Q: What does HSE06 hybrid DFT give for V<sub>Se</sub><sup>0</sup> (4-fold site) in Cu<sub>2</sub>HfSSe<sub>2</sub> (P-1, #2) (24-atom supercell, referenced to the pure elements)?
A: The E<sub>form</sub> is 3.04 eV.